Simulation summary

Formula & Symmetry & Case & Method & E$_{strained}$ − E$_{unstrained}$ [meV per atom] & Uniaxial normal stress (compression negative) [GPa] \\
\hline
ZnCd$_{3}$S$_{4}$ & #8 & uniaxial strain ε = +3% along [001] & PBEsol & 3.628 & 1.792 \\